Computed values

Within r2SCAN+rVV10, ordered MoS₀.₂₅Se₁.₂₅Te₀.₅ (space group Pm) is found to have a formation energy of -0.66 eV per atom. YRuIr (space group Imma) was studied in DFT-PBEsol, where its volume equals 17.4 Å³ per atom.